Relaxed structures from a DFT study of interstitial H in amorphous Ga2O3

They can include metastable forms and reference structures, such as a clean host or a free molecule. Learned potentials proposed many of the starting structures, and made any amorphous part.

A periodic cell (Ga72HO108, charge +1), relaxed in r2SCAN:
181
Lattice="12.9124 0 0 0 12.9124 0 0 0 12.9124" pbc="T T T"
Ga 10.254 6.531 0.008
O 4.658 3.11 0.23
O 4.125 6.859 0.238
Ga 0.259 3.315 0.676
Ga 7.918 1.997 0.841
O 0.395 8.846 0.824
O 11.304 3.403 0.897
O 0.922 1.647 0.963
O 7.485 10.283 1.025
Ga 8.265 11.947 1.021
O 7.015 0.416 1.11
O 9.228 5.171 1.071
Ga 0.873 10.552 1.31
Ga 7.424 5.117 1.357
O 11.481 6.252 1.371
Ga 0.426 6.435 1.381
O 2.667 10.978 1.528
Ga 11.026 0.216 1.612
O 0.104 12.24 1.63
O 6.978 3.348 1.747
O 1.041 4.638 1.703
Ga 4.042 9.78 1.653
O 9.987 11.578 1.738
Ga 3.695 12.541 1.696
O 9.407 1.373 1.787
O 4.471 5.014 1.895
Ga 5.099 3.178 2.067
Ga 4.722 7.047 2.095
Ga 10.649 4.618 2.233
O 5.548 8.815 2.157
O 4.807 1.267 2.279
O 3.094 8.223 2.253
O 6.785 6.487 2.365
O 5.109 11.474 2.385
Ga 0.76 0.859 2.748
Ga 6.311 0.117 2.864
Ga 6.79 10.002 2.909
O 2.571 0.281 3.029
O 11.765 1.043 3.065
O 0.49 7.09 3.13
O 7.733 11.713 3.159
O 0.882 10.075 3.25
Ga 1.728 8.448 3.408
Ga 9.466 10.934 3.435
O 9.545 3.621 3.455
Ga 0.784 4.277 3.517
Ga 9.057 1.862 3.556
O 11.948 4.855 3.641
O 1.222 2.525 3.743
O 8.566 9.337 3.659
O 7.269 1.492 3.842
O 4.313 3.223 3.807
Ga 3.795 1.396 3.988
O 9.764 6.318 3.989
O 4.66 6.609 3.975
Ga 11.74 6.745 4.065
Ga 6.492 6.441 4.175
Ga 3.857 4.959 4.263
O 11.101 8.504 4.357
O 2.031 5.205 4.539
Ga 1.482 11.291 4.519
O 5.293 0.186 4.618
O 10.881 11.294 4.555
O 0.598 12.889 4.647
Ga 11.611 0.24 4.834
O 7.196 4.842 4.756
Ga 9.051 4.78 4.771
Ga 9.213 7.957 4.779
O 5.992 10.161 4.764
O 9.828 0.881 4.894
O 3.167 10.633 4.96
O 2.158 8.067 5.212
Ga 4.77 11.458 5.237
O 7.288 7.637 5.309
Ga 11.704 9.848 5.431
Ga 1.218 1.832 5.499
O 2.957 1.152 5.611
Ga 6.657 1.266 5.604
O 12.288 1.858 5.775
O 12.49 6.441 5.846
Ga 1.431 6.494 5.811
O 0.471 10.434 5.851
O 4.723 4.956 5.961
O 7.874 2.698 6.143
Ga 6.373 8.997 6.134
Ga 6.283 3.917 6.161
O 9.9 4.521 6.403
Ga 2.907 9.31 6.42
O 5.344 2.29 6.491
O 9.793 7.375 6.484
O 7.692 0.024 6.593
Ga 9.446 0.568 6.649
O 1.819 3.009 6.867
O 4.634 8.66 6.947
Ga 11.193 5.716 7
O 11.003 12.525 6.951
O 5.068 11.771 7.101
Ga 3.537 2.116 7.177
Ga 11.831 2.567 7.346
O 2.216 5.786 7.324
O 11.668 9.403 7.301
O 7.534 9.934 7.266
Ga 8.711 3.59 7.543
O 2.403 10.769 7.515
O 7.16 4.706 7.618
Ga 4.001 5.399 7.551
Ga 6.835 11.642 7.563
O 12.315 4.299 7.7
Ga 0.583 10.084 7.694
O 10 2.053 7.75
O 1.538 8.434 7.817
Ga 10.451 8.198 7.946
Ga 1.255 4.337 8.122
O 3.175 0.706 8.361
O 3.92 3.735 8.367
Ga 3.668 11.645 8.501
O 5.091 6.431 8.623
Ga 11.84 12.708 8.569
O 12.546 1.533 8.706
O 10.759 6.43 8.694
Ga 4.713 8.411 8.83
O 0.05 11.318 9.05
Ga 6.542 5.403 9.164
Ga 8.024 9.824 9.271
O 7.534 11.668 9.253
O 9.052 3.833 9.38
O 9.618 8.908 9.366
Ga 1.709 7.724 9.49
O 6.463 8.827 9.458
O 4.532 10.25 9.455
Ga 9.863 1.811 9.674
O 1.512 3.427 9.681
O 1.1 6.037 9.699
H 5.922 9.666 9.708
O 10.505 0.016 9.835
O 8.089 1.382 9.809
Ga 9.631 5.542 9.869
Ga 2.48 0.845 10.084
O 7.87 6.27 10.107
Ga 4.066 3.624 10.175
O 5.995 3.947 10.238
O 3.468 7.866 10.185
O 3.015 12.013 10.304
Ga 0.045 2.511 10.416
O 0.707 8.913 10.576
O 3.723 1.972 10.819
O 11.093 2.603 10.805
Ga 7.291 2.742 10.787
Ga 0.075 10.651 10.79
Ga 7.316 12.708 10.851
O 0.89 0.967 11.042
Ga 1.503 5.115 11.222
O 8.377 9.983 11.184
Ga 9.944 8.998 11.29
O 11.159 10.538 11.318
O 3.395 4.873 11.363
O 6.341 1.311 11.548
O 10.33 5.239 11.526
Ga 4.188 11.315 11.523
Ga 10.419 12.213 11.541
O 6.061 11.424 11.57
Ga 7.31 6.874 11.814
O 11.252 7.805 11.826
O 0.364 3.801 11.856
Ga 4.23 8.118 11.868
O 6.111 8.249 11.924
Ga 0.115 8.093 12.126
O 8.715 12.51 12.132
O 8.548 2.877 12.226
Ga 10.321 3.537 12.237
Ga 4.69 1.488 12.324
Ga 6.891 9.889 12.276
O 0.865 11.347 12.252
O 8.849 7.635 12.424
O 1.008 6.503 12.514
O 6.508 5.42 12.639
O 4.029 9.792 12.578
Ga 0.425 0.181 12.739
O 11.426 0.361 12.691
O 3.884 12.838 12.782
Ga 4.548 5.04 12.897

A periodic cell (Ga72HO108, charge +1), relaxed in HSE06:
181
Lattice="12.9124 0 0 0 12.9124 0 0 0 12.9124" pbc="T T T"
Ga 10.249 6.536 0.002
O 4.681 3.116 0.214
O 4.135 6.876 0.227
Ga 0.243 3.319 0.673
O 0.393 8.88 0.821
Ga 7.936 2.018 0.872
O 11.292 3.427 0.886
O 0.892 1.651 0.957
O 7.482 10.288 1.022
Ga 8.263 11.946 1.021
O 7.042 0.433 1.115
O 9.216 5.19 1.074
Ga 7.412 5.133 1.348
Ga 0.886 10.566 1.314
O 11.466 6.256 1.37
Ga 0.406 6.405 1.392
O 2.681 10.99 1.536
Ga 11.025 0.216 1.612
O 0.112 12.244 1.624
O 1.021 4.624 1.719
Ga 4.039 9.776 1.661
O 9.982 11.589 1.744
Ga 3.71 12.551 1.711
O 9.423 1.392 1.804
O 6.979 3.367 1.751
O 4.481 5.021 1.857
Ga 5.098 3.196 2.054
Ga 4.72 7.042 2.088
Ga 10.634 4.63 2.229
O 5.543 8.822 2.173
O 4.836 1.286 2.284
O 3.099 8.223 2.263
O 6.77 6.488 2.368
O 5.119 11.491 2.387
Ga 0.763 0.859 2.739
Ga 6.324 0.127 2.863
Ga 6.791 10.007 2.91
O 2.585 0.343 2.996
O 11.77 1.024 3.066
O 0.478 7.092 3.124
O 7.736 11.712 3.153
O 0.902 10.072 3.251
Ga 1.724 8.438 3.404
Ga 9.466 10.935 3.433
O 9.543 3.631 3.462
Ga 0.765 4.275 3.531
Ga 9.073 1.868 3.573
O 11.937 4.87 3.635
O 8.566 9.344 3.661
O 1.188 2.525 3.756
O 4.287 3.242 3.784
O 7.291 1.483 3.851
Ga 3.814 1.411 3.981
O 9.759 6.328 3.992
O 4.65 6.58 3.965
Ga 11.731 6.754 4.07
Ga 6.478 6.439 4.174
Ga 3.836 4.954 4.296
O 11.096 8.509 4.367
Ga 1.474 11.265 4.539
O 5.302 0.194 4.614
O 2.011 5.207 4.552
O 10.869 11.294 4.566
O 0.613 12.871 4.624
Ga 11.621 0.228 4.823
Ga 9.044 4.794 4.769
O 7.192 4.855 4.772
Ga 9.204 7.962 4.776
O 5.993 10.173 4.762
O 9.846 0.888 4.907
O 3.17 10.64 4.97
O 2.142 8.069 5.219
Ga 4.773 11.469 5.233
O 7.274 7.646 5.289
Ga 11.687 9.848 5.449
Ga 1.228 1.804 5.489
O 2.969 1.147 5.597
Ga 6.666 1.264 5.607
O 12.307 1.802 5.799
O 12.479 6.441 5.848
Ga 1.418 6.499 5.824
O 0.454 10.432 5.861
O 4.715 4.95 5.974
O 7.865 2.701 6.147
Ga 6.367 9.002 6.123
Ga 6.282 3.917 6.167
O 9.886 4.532 6.399
Ga 2.914 9.308 6.422
O 5.342 2.289 6.477
O 9.777 7.394 6.479
O 7.697 0.028 6.602
Ga 9.454 0.551 6.653
O 1.828 2.972 6.862
O 4.635 8.638 6.925
Ga 11.195 5.699 6.997
O 10.99 12.502 6.976
O 5.075 11.787 7.088
Ga 3.545 2.088 7.175
Ga 11.827 2.539 7.346
O 2.199 5.76 7.325
O 11.671 9.391 7.308
O 7.517 9.934 7.267
Ga 8.712 3.588 7.536
O 2.401 10.769 7.506
O 7.153 4.69 7.627
Ga 3.986 5.38 7.563
Ga 6.834 11.642 7.562
O 9.999 2.045 7.745
O 12.318 4.275 7.661
Ga 0.587 10.077 7.697
O 1.552 8.441 7.833
Ga 10.447 8.191 7.941
Ga 1.252 4.295 8.085
O 3.178 0.688 8.365
O 3.912 3.717 8.372
Ga 3.682 11.624 8.493
O 5.08 6.412 8.624
Ga 11.836 12.697 8.581
O 12.534 1.526 8.718
O 10.749 6.421 8.677
Ga 4.723 8.399 8.81
O 0.049 11.307 9.054
Ga 6.535 5.391 9.165
Ga 8.021 9.818 9.267
O 7.533 11.663 9.25
O 9.073 3.833 9.36
O 9.616 8.904 9.359
O 4.556 10.223 9.381
Ga 1.721 7.747 9.514
O 6.473 8.808 9.455
Ga 9.871 1.816 9.671
O 1.484 3.462 9.675
O 1.096 6.081 9.732
H 5.927 9.643 9.688
O 10.511 0.023 9.847
O 8.104 1.385 9.825
Ga 9.626 5.538 9.859
Ga 2.496 0.816 10.09
O 7.864 6.255 10.101
Ga 4.064 3.621 10.178
O 5.996 3.933 10.239
O 3.487 7.879 10.185
O 3.075 12.002 10.311
Ga 0.052 2.513 10.418
O 0.717 8.921 10.605
O 3.708 1.975 10.822
O 11.095 2.608 10.807
Ga 7.281 2.722 10.8
Ga 0.073 10.648 10.799
Ga 7.32 12.697 10.846
O 0.905 0.973 11.036
Ga 1.497 5.126 11.219
O 8.383 9.978 11.174
Ga 9.951 8.998 11.279
O 11.159 10.541 11.314
O 3.391 4.867 11.362
O 6.322 1.287 11.518
O 10.312 5.244 11.522
Ga 10.414 12.21 11.542
Ga 4.198 11.349 11.588
O 6.064 11.412 11.563
Ga 7.313 6.883 11.798
O 11.253 7.812 11.836
O 0.377 3.799 11.858
Ga 4.245 8.137 11.863
O 6.121 8.259 11.919
Ga 0.116 8.092 12.145
O 8.711 12.49 12.129
O 8.539 2.876 12.234
Ga 10.311 3.543 12.226
O 0.869 11.368 12.24
Ga 4.692 1.501 12.316
Ga 6.908 9.889 12.271
O 8.851 7.637 12.406
O 0.994 6.501 12.54
O 6.509 5.438 12.628
O 4.036 9.8 12.59
Ga 0.417 0.188 12.734
O 11.421 0.35 12.694
O 3.898 12.856 12.802
Ga 4.553 5.055 12.879
